Computed values

TiIn3Al4N8 [P3m1] / mBEEF (remark: doubtful: it includes the strain energy of another functional's geometry) / mixing energy relative to TiAlN2 and InAlN2 in the P3m1 structure: 11.65 meV atom⁻¹